DFT results

Q: What does DFT-r2SCAN give for LiNaSiO3 in P2_1?
A: The D_calc is 2.64 g/cm^3, the energy relative to competing phases is 2 meV/atom and the atomisation energy per atom is 5.28 eV atom⁻¹.

Q: What does DFT-r2SCAN give for intermetallic WCo2Ir4Ga in P4/mmm?
A: The D_calc is 17.45 g/cm^3, the energy relative to competing phases is 57 meV/atom, the atomisation energy per atom is 6.33 eV atom⁻¹ and the N(EF) is 0.43 per eV per atom.

Q: What does DFT-r2SCAN give for cesium chromium telluride (Cs2CrTe2) in P4_2/mcm?
A: The D_calc is 4.31 g/cm^3, the energy relative to competing phases is 36 meV/atom, the atomisation energy per atom is 2.77 eV atom⁻¹ and the N(EF) is 0.56 per eV per atom.

Task: estimate the r2SCAN+rVV10 result for lead magnesium bromide (PbMgBr4) in C2/m.
Answer: D_calc 4.91 g/cm^3, energy relative to competing phases 49 meV/atom and atomisation energy per atom 3.14 eV atom⁻¹

Task: estimate the DFT-PBE result for intermetallic Tb2PdCd in Fm-3m.
Answer: D_calc 9.24 g/cm^3 and N(EF) 0.55 per eV per atom

Q: What does DFT-r2SCAN give for sodium bismuth titanium oxide (NaBiTi2O6) in Pmc2_1?
A: The D_calc is 6.06 g/cm^3 and the energy relative to competing phases is 0 meV/atom.
As measured, Na0.5Bi0.5TiO3 (alloy, rhombohedral perovskite, R3c) has a density of 6.01 g/cm³ (ceramic, X-ray density, powder XRD Rietveld).

Q: What does r2SCAN+rVV10 give for TaNCl2 in P2_1/m?
A: The D_calc is 4.52 g/cm^3, the energy relative to competing phases is 62 meV/atom and the atomisation energy per atom is 5.40 eV atom⁻¹.

Q: What does r2SCAN+U give for Fe2BP3O12 in P6_3/m?
A: The D_calc is 3.25 g/cm^3 and the energy relative to competing phases is -3 meV/atom.
In experiments on it, the density is 3.263 g/cm³ (hexagonal, single crystal, calculated from X-ray cell).

Task: estimate the DFT-r2SCAN result for calcium beryllium zirconium nitride (Ca2Be2ZrN4) in R-3m.
Answer: D_calc 4.08 g/cm^3, energy relative to competing phases 83 meV/atom and atomisation energy per atom 5.48 eV atom⁻¹

Q: What does r2SCAN+rVV10 give for Pb2MnFeO6 in I4mm?
A: The D_calc is 8.78 g/cm^3, the atomisation energy per atom is 4.72 eV atom⁻¹ and the N(EF) is 0.34 per eV per atom.

Q: What does DFT-PBE give for calcium rhodium boride (Ca3Rh8B6) in Fmmm?
A: The D_calc is 7.24 g/cm^3, the energy relative to competing phases is -4 meV/atom, the atomisation energy per atom is 5.87 eV atom⁻¹ and the N(EF) is 0.30 per eV per atom.

Q: What does DFT-r2SCAN give for potassium copper phosphide (KCuP) in P6_3/mmc?
A: The D_calc is 3.28 g/cm^3, the energy relative to competing phases is 92 meV/atom, the atomisation energy per atom is 3.04 eV atom⁻¹ and the N(EF) is 0.65 per eV per atom.

Q: What does DFT-r2SCAN give for barium zirconium titanium oxide (Ba2Zr3Ti2O9) in P4/mmm?
A: The D_calc is 5.82 g/cm^3, the energy relative to competing phases is 107 meV/atom, the atomisation energy per atom is 6.72 eV atom⁻¹ and the N(EF) is 0.16 per eV per atom.

Task: estimate the DFT-r2SCAN result for rubidium nickel oxide (Rb2NiO2) in I4/mmm.
Answer: D_calc 3.85 g/cm^3, energy relative to competing phases -40 meV/atom and atomisation energy per atom 3.67 eV atom⁻¹

Q: What does DFT-PBE give for LaRhZn2 in Cmcm?
A: The D_calc is 7.76 g/cm^3, the energy relative to competing phases is -13 meV/atom, the atomisation energy per atom is 3.60 eV atom⁻¹ and the N(EF) is 0.55 per eV per atom.

Q: What does DFT-r2SCAN give for barium titanium telluride (BaTiTe3) in Cmc2_1?
A: The D_calc is 5.79 g/cm^3, the energy relative to competing phases is 67 meV/atom, the atomisation energy per atom is 3.98 eV atom⁻¹ and the N(EF) is 0.17 per eV per atom.